Lu₂Ge₂O₇ (P1̄, no. 2), v_Ge center, 2i site at (0.3, 0.33, 0.73) by r²SCAN with HSE06 band edges (remark: further charges may be stable) -> number of unpaired electrons in the +3 charge state 1, number of unpaired electrons in the +2 charge state 0.00, number of unpaired electrons in the +1 charge state 1, number of unpaired electrons in the 0 charge state 0.00, number of unpaired electrons in the -2 charge state 0.00, number of unpaired electrons in the -3 charge state 1
BaGa₂Si₂O₈ (C2/c, no. 15), Si_Ga center, Wyckoff site 8f, x = 0.08, y = 0.12, z = 0.53, optimal growth conditions for forming this defect by r²SCAN with HSE06 band edges (remark: further charges may be stable) -> defect formation enthalpy with the Fermi energy at midgap -1.21 eV
Fe2AuAl3 (P4/mmm), (001) surface, ending in Au over Al by DFT (r2SCAN) -> E_vac − EF 4.98 eV
Ga₃AlN₄ (P4̄3m, no. 215), v_N center, under the most favorable growth conditions for the defect by r²SCAN with HSE06 band edges -> defect formation energy at the valence band maximum (q = +3) -0.83 eV, defect formation energy at the valence band maximum (q = +2) -0.41 eV, defect formation energy at the valence band maximum (q = +1) 0.13 eV, defect formation energy at the valence band maximum (q = 0) 3.33 eV, defect formation energy at the valence band maximum (q = -1) 6.88 eV, defect formation energy at the valence band maximum (q = -2) 11.31 eV
Pd₃Se₂ (R32, no. 155), (011̄2) surface plane, outermost layer a half-occupied layer of Pd, subsurface Pd and 2 Se by DFT (r2SCAN) -> surface energy averaged over both terminations 0.75 J m-2, mean tensile surface stress τ (in-plane average) 0.7 N/m
MoS2 (P-3m1) by r²SCAN+rVV10 -> exfoliation energy (E_exf) 25.5 meV/Å^2, energy of exfoliation 76 meV atom⁻¹, interlayer binding energy for an energetically more favourable stacking 25.7 meV/Å^2, monolayer DOS at EF 0.35 per eV per atom, single-layer work function Φ 5.25 eV
Fe₃Al₂B₂ (P2/m, no. 10), (001) surface plane, outermost layer Al, subsurface Fe by DFT (r2SCAN) -> surface energy σ 2.23 J m-2
BaPr₂ZnO₅ (I4/mcm, no. 140), (101) surface plane, outermost layer a half-occupied layer of O, subsurface Pr, from the bulk band edges by hybrid DFT (HSE06) (remark: 4f levels left out) -> ionization potential 6.11 eV
CaHgPb (P6₃/mmc, no. 194), (112̄4) surface plane, outermost layer CaHgPb, subsurface CaHgPb by DFT (r2SCAN) -> surface energy σ 0.42 J m-2
brannerite-type MgV₂O₆, vanadium-on-magnesium antisite, under the most favorable growth conditions for the defect by r²SCAN with HSE06 band edges -> defect formation enthalpy with the Fermi energy at midgap 0.07 eV
CdTe, v_Cd–F_Te complex by DFT (r2SCAN) -> ε(+/-) − Ev 0.03 eV
Ge8Se7S (P-1), Se vacancy, site 2i at 0.39 0.41 0.65 by hybrid DFT (HSE06) (remark: further charges may be stable) -> ε(2+/0) − Ev 0.56 eV, Ec − ε(2+/0) 0.87 eV
HoNbO₄ (C2/c, no. 15), (010) surface plane, outermost layer 2 O, subsurface Ho, from the bulk band edges by DFT (r2SCAN) (remark: 4f levels left out) -> CBM depth below vacuum 3.62 eV
TmNiGa₂ (Cmcm, no. 63), (021) surface plane, outermost layer Tm, subsurface Ga by DFT (r2SCAN) -> E_vac − EF 3.71 eV
C15 TaCo2 (Fd-3m), (110) surface, ending in half a plane of Co over TaCo by DFT (r2SCAN) -> displacement of surface cobalt atoms away from the middle of the slab -0.14 Å
TeSeO (P2₁/m, no. 11), (001) surface plane, outermost layer Se, subsurface Te by r²SCAN+rVV10 -> calculated Eg(surface) 1.51 eV